Simulation summary

crystal	space group	theory	remark	formation enthalpy [eV atom⁻¹]
AgAlY	P-6m2	BLYP	doubtful: it includes the strain energy of another functional's geometry	-0.48
CGeO4	I-4	vdW-DF-cx	-	-1.40
C13H6Se12	P-1	HSE06+D3(BJ)	doubtful: it includes the strain energy of another functional's geometry	0.41
SSeSn	Pm	SevenNet-0 (machine-learned potential)	doubtful: it includes the strain energy of another functional's geometry	-0.35
I2La2Sn	R-3m	PET-OMat-S+D3(BJ) (machine-learned potential)	-	-1.39
In6BP2Sb5	R3m	r2SCAN	-	0.03
C4H15B11Br6Sn	P-1	r²SCAN+rVV10	-	-0.33
CH3BrClF	Pnma	LDA	doubtful: it includes the strain energy of another functional's geometry	-0.51
LaCoIrAsP	C222	HSE06	-	-0.86
Mo2N2SiTi	P4mm	RPA@r²SCAN	-	-0.16
FePdPtTe6	P312	r2SCAN	doubtful: it includes the strain energy of another functional's geometry	-0.24
As3Ga2In4N3	P3m1	PBEsol	-	0.08
AgAl4Ba2Pd3	P-4m2	HSE06	doubtful: it includes the strain energy of another functional's geometry	-0.62
C2GaGeMo4	P-6m2	TM	doubtful: it includes the strain energy of another functional's geometry	-0.19
GeInS3	P-31m	PBEsol+D3(BJ)	-	-0.59
Ag6Ni	R-3m	LDA	doubtful: it includes the strain energy of another functional's geometry	0.18